When V_{As} in gallium arsenide (charge +1, atom: As with 4 Ga at 2.40 to 2.49 Å, 4.0 Å from the defect) is calculated with r2SCAN ΔSCF (remark: such values missed their lab check; one k-point can split like atoms by about 0.3 eV), the As 3d core-electron binding energy shift (ΔCEBE) relative to the pristine lattice is 0.36 eV, the initial-state contribution to the As 3d core-level shift relative to the perfect crystal is 0.39 eV and the final-state relaxation contribution to the As 3d BE shift from the perfect-lattice value is -0.03 eV. We ran r2SCAN ΔSCF on Si_{In} in CuAu-I ordered GaInAs2 (In and Ga in alternate (001) planes (the real alloy is mostly random), charge +1, atom: As with 1 Si at 2.41 Å, 2 Ga at 2.55 Å and 1 In at 2.67 Å, 2.4 Å from the defect) (remark: such values missed their lab check; one k-point can split like atoms by about 0.3 eV) and found that its As 3d core-electron binding energy shift (ΔCEBE) relative to the pristine lattice is 0.61 eV, its initial-state contribution to the As 3d core-level shift relative to the perfect crystal is 0.61 eV and its final-state relaxation contribution to the As 3d BE shift from the perfect-lattice value is 0.00 eV.